Ba2CaF6 (space group I4/mmm, #139); DFT-PBEsol; calculated direct band gap: 6.282 eV